DFT results

We ran N12 on PtRh in R-3m and found that its ρλ perpendicular to the c-axis is 3.583 10⁻¹⁶ Ω m² and its c-axis resistivity scaling figure of merit (ρ<sub>0λ</sub>) is 3.458 10⁻¹⁶ Ω m².
We ran LDA on Cu<sub>2</sub>CdSnSeTe<sub>3</sub> in Cm (+1.5% [010] uniaxial strain) and found that its volume per atom is 28 A^3/atom.
When Mg<sub>3</sub>STe<sub>2</sub> in Imm2 is calculated with HSE06, the calculated band gap is 2.8 eV.
We ran HSE06 on CuNiO<sub>2</sub> in Pmmm (remark: doubtful: it relaxed to a cell whose proportions differ from the given one's by over 8%) and found that its max. atomic spin moment m<sub>s</sub> is 1.703 μ_B.